DFT results

gas-phase dissociative electron attachment e⁻ + SiH2(NMe2) → SiH(NMe2) + H⁻; PBE0-D3(BJ)//ωB97X-D3(BJ) (remark: not checked against measurements); E_th (thermochemical, 0 K): 1.64 eV
crystalline MgCl2 [R-3m], etch reaction MgCl2(s) + 2 Hacac(g) → Mg(acac)2(g) + 2 HCl(g); r²SCAN+rVV10; ΔE_overall per atom removed: 1.54 eV
the gas-phase reaction [InH2(OiPr)]2 → 2 InH2(OiPr); a collision-limit estimate on CCSD(T)//PBE0-D3(BJ) (remark: not checked against measurements); common logarithm of an upper bound on the high-pressure-limit rate constant in s⁻¹ at 200 °C: -3.5; common logarithm of an upper bound on the high-pressure-limit rate constant in s⁻¹ at 300 °C: 0.7; common logarithm of an upper bound on the high-pressure-limit rate constant in s⁻¹ at 400 °C: 3.7
4H-SiC, vacancy-As pair (VC–AsSi), energetically preferred configuration in each charge state; DFT-r2SCAN (remark: its two charges lie on unlike sites or axes; not checked against measurements); (+1/0) CTL above the VBM: 1.75 eV; pressure coefficient of the (+1/0) transition level relative to the valence band maximum: -1 meV/GPa; pressure coefficient of E_C − ε(+1/0): 3 meV/GPa
Si(100)-(2×1), with one Cl on each dimer atom, surface Si atom (bonded to Cl and 2 Si, and to C of the adsorbate; 1.8 Å below the adsorbate-free surface's top heavy atom) beside reacted CF3COOH (inserted into a surface Si-Si bond), coverage 0.85 per nm²; r²SCAN+rVV10 (remark: other products may be lower); silicon–chlorine bond length: 2.04 Å; Si-Si bond length (min): 2.34 Å; largest bonded Si–Si distance: 2.36 Å; r(Si_surf–C_ads): 1.93 Å
gas-phase reaction ZnMe(NEt2) → Zn(NEt2) + Me; r²SCAN-D4//PBE0-D3(BJ) (remark: the same calculation in ωB97M-V missed its lab check); bond dissociation enthalpy, ΔH_298: 297.6 kJ mol⁻¹
SiBrI + Cl channel of gas-phase SiClBrI dissociation; ωB97M-V//ωB97X-D3(BJ) (remark: not checked against measurements); bond dissociation energy at 0 K: 2.82 eV
wurtzite Ga0.75Sc0.25N with 8.33% La on the cation sublattice, stress-free, single Ga32Sc12La4N48 special quasirandom structure, lowest-barrier path found without constraints for polarization reversal in 48 formula units; DFT-PBEsol (remark: not checked against measurements); activation barrier for ferroelectric switching: 68.2 meV per formula unit